According to LAK on r²SCAN geometries, an O atom (neighbours Ga at 1.90 Å (which has 5 O), Ga at 2.00 Å (5 O), In at 2.16 Å (4 O); 3.54 Å from the defect) at an O vacancy holding one H (charge 0; as H on metal; the missing O was bonded to 2 In and 1 Ga; nearest metals In at 2.0 Å, Zn at 2.2 Å, Zn at 2.6 Å, Zn at 2.7 Å and Ga at 2.9 Å) in a-InGaZnO4 (cooling rate 270 K/ps) (remark: not checked against measurements; a learned potential made the glass; it may ionize in a larger cell) has an A_iso(¹⁷O) of -68.4 MHz, a smallest-magnitude principal component of the oxygen-17 hyperfine interaction of -57.9 MHz, an intermediate-magnitude ¹⁷O A-tensor principal component of -58.0 MHz and a ¹⁷O HFC tensor principal value of greatest magnitude of -89.3 MHz.